Simulation summary

HSE12s gives C6 Nb4 Ta1 Ti1 (No. 1) a N(E) within ~0.4 eV of EF of 0.273 states/eV per atom.
r2SCAN+rVV10 predicts that manganese incorporated on the magnesium sublattice in Ag1 Ca3 Mg2 (No. 123) (1 in every 8 substituted) has a N(E) within ~0.4 eV of EF of 0.707 states/eV per atom, a near-EF spin polarization of -1.03 %, a total magnetization of the cell of 4.289 μ_B and a highest spin magnetic moment among all atomic sites of 4.721 μ_B.
PBEsol predicts that Pd substituting for Ag (site 3 of 4) in Co3Ag2 (P3m1) (8.33% Pd) has a N(E) within ~0.4 eV of EF of 0.921 states/eV per atom, a near-EF spin polarization of -59.14 %, a total magnetization of the cell of 29.67 μ_B and a highest spin magnetic moment among all atomic sites of 1.794 μ_B.
optB88-vdW gives orthorhombic Cu2GeSe3 (Imm2) a N(E) within ~0.4 eV of EF of 0.200 states/eV per atom.
HSE06 gives a neutral zirconium vacancy (3-fold site) in In1 N2 Zr4 (No. 63) (supercell of 28 atoms) a N(E) within ~0.4 eV of EF of 0.309 states/eV per atom.
EV93 gives molybdenum incorporated on the iron sublattice (15-fold site) in Fe5 Si3 (No. 193) (1 in every 20 substituted) (remark: doubtful: the cells may differ in a second way, such as a distortion that only some of them made, so their differences needn't come from the stated change) a N(E) within ~0.4 eV of EF of 0.762 states/eV per atom, a near-EF spin polarization of -43.58 %, a total magnetization of the cell of 33.51 μ_B and a highest spin magnetic moment among all atomic sites of 2.666 μ_B.
r²SCAN gives a neutral silver-on-bismuth antisite in Ag1 Bi1 La2 (No. 123) (supercell of 32 atoms) a N(E) within ~0.4 eV of EF of 0.906 states/eV per atom.
rVV10 gives arsenic incorporated on the selenium sublattice (site 3 of 6) in Mo1 Nb1 Se6 W1 (No. 8) (1 in every 18 substituted) a N(E) within ~0.4 eV of EF of 0.447 states/eV per atom.
PBEsol gives magnesium incorporated on the indium sublattice (next to 4 In and 8 Zr) in In3 Zr5 (No. 65) (8.33% Mg-doped) a N(E) within ~0.4 eV of EF of 0.918 states/eV per atom.
r2SCAN-L predicts that ordered Ir3Sn0.75Ge0.25 (No. 111) has a N(E) within ~0.4 eV of EF of 0.707 states/eV per atom.
HSE06 predicts that D024 ZrPd3 (P63/mmc) has a N(E) within ~0.4 eV of EF of 0.150 states/eV per atom.
HSE06 predicts that Pd2 Sb1 Sn4 (No. 166) has a N(E) within ~0.4 eV of EF of 0.386 states/eV per atom.
HSE06 predicts that Mo4 Ta1 W3 (No. 47) has a N(E) within ~0.4 eV of EF of 0.366 states/eV per atom.
r²SCAN predicts that Mn substituting for Al (site 2 of 2) in D022 VAl3 (I4/mmm) (1 in 27) has a N(E) within ~0.4 eV of EF of 0.305 states/eV per atom, a near-EF spin polarization of 15.80 %, a total magnetization of the cell of 3.777 μ_B and a highest spin magnetic moment among all atomic sites of 3.622 μ_B.
PBEsol predicts that fcc copper has a N(E) within ~0.4 eV of EF of 0.296 states/eV per atom.
HSE12s gives carbon incorporated on the nitrogen sublattice (site 1 of 2) in Al1 N3 Zr4 (No. 194) (1 in every 18 substituted) a N(E) within ~0.4 eV of EF of 0.199 states/eV per atom.
r2SCAN+rVV10 gives a neutral strontium vacancy (site 1 of 3) in ordered Sr0.75Ca0.25FeO3 (No. 38) (supercell of 40 atoms) a N(E) within ~0.4 eV of EF of 0.205 states/eV per atom, a near-EF spin polarization of -6.36 % and a highest spin magnetic moment among all atomic sites of 3.186 μ_B.
OFR2 predicts that aluminum incorporated on the silicon sublattice in Ir1 Mo1 Si1 (No. 62) (1 in every 8 substituted) has a N(E) within ~0.4 eV of EF of 0.683 states/eV per atom.
HSE06 predicts that a neutral aluminum vacancy in Al3 Ga2 Mg3 Pd1 (No. 157) (supercell of 27 atoms) has a N(E) within ~0.4 eV of EF of 0.296 states/eV per atom.
rev-vdW-DF2 gives a neutral tungsten vacancy (site 3 of 3) in S5 Se3 V1 W3 (No. 6) (supercell of 24 atoms) a N(E) within ~0.4 eV of EF of 0.414 states/eV per atom.
optB88-vdW predicts that Au substituting for Zn in La6CoZn2 (P-62m) (1 in 6) has a N(E) within ~0.4 eV of EF of 1.269 states/eV per atom.
BLYP gives B2 Ba1 Rh2 (No. 139) a N(E) within ~0.4 eV of EF of 0.288 states/eV per atom.
PBEsol gives gallium incorporated on the silicon sublattice (next to 3 Si and 6 Y) in Si4 Y3 (No. 63) (12.5% Ga-doped) a N(E) within ~0.4 eV of EF of 0.462 states/eV per atom.
BEEF-vdW gives Au2 In1 Sb1 (No. 51) a N(E) within ~0.4 eV of EF of 0.424 states/eV per atom.
r2SCAN+D3(BJ) gives Cu1 Ga1 Ir1 Pd1 (No. 216) a N(E) within ~0.4 eV of EF of 0.386 states/eV per atom.
LDA gives Co1 Sc1 Zr2 (No. 62) a N(E) within ~0.4 eV of EF of 1.127 states/eV per atom.
r²SCAN predicts that nickel incorporated on the palladium sublattice (site 1 of 2) in D022 Pd3In (1 in every 24 substituted) has a N(E) within ~0.4 eV of EF of 0.537 states/eV per atom.
OFR2 gives YbPd2Pt (P4/mmm) a N(E) within ~0.4 eV of EF of 0.788 states/eV per atom and an E_mix (ref. YbPt3 and YbPd3, both Pm-3m) of -8.032 meV/atom.
PBEsol+SOC gives Ni1 Rh1 Sc1 Y1 (No. 216) a N(E) within ~0.4 eV of EF of 0.619 states/eV per atom.
mTASK predicts that Mg1 Pd1 Y1 (No. 189) has a N(E) within ~0.4 eV of EF of 0.652 states/eV per atom.
r²SCAN gives Co9 Fe1 (No. 187) a N(E) within ~0.4 eV of EF of 0.787 states/eV per atom, a near-EF spin polarization of -67.96 % and a highest spin magnetic moment among all atomic sites of 2.845 μ_B.
PBEsol predicts that Ge6 Ni6 Y1 (No. 162) has a N(E) within ~0.4 eV of EF of 0.551 states/eV per atom.